Simulation summary

A surface Ta atom (bonded to 5 N, and to F of the adsorbate; 0.6 Å below the adsorbate-free surface's top heavy atom; one of 2 alike) beside intact adsorbed BF3 on bare, distorted (100) surface of cubic TaN (adsorbed at an areal density of 0.65/nm²) was studied in RPBE ΔSCF on r2SCAN+rVV10 geometries (remark: its lab check passed, but had no case like this; the thin slab distorts; the surface is metastable, as it has a lower form; the slab is probably too thin, so it may be 0.4 eV off; its calibration, in a metal, may not carry over), where its Ta 4f7/2 core-level binding energy relative to EF (calibrated against one experimental peak) equals 23.83 eV.
Within PBEsol ΔSCF on r2SCAN+rVV10 geometries, a surface Ta atom (bonded to 10 Ta, and to F and Cl of the adsorbate; level with the adsorbate-free surface's top heavy atom; one of 2 alike) beside reacted ClF3 (split into Cl (on Ta) and 3 × F (on Ta)) on bare Ta(110) (coverage 0.81 per nm²) (remark: its lab check passed, but had no case like this; other products may be lower) is found to have a Ta 4f7/2 core-level binding energy relative to EF (calibrated against one experimental peak) of 22.24 eV and a XPS chemical shift of Ta 4f7/2 from the substrate component of 0.67 eV.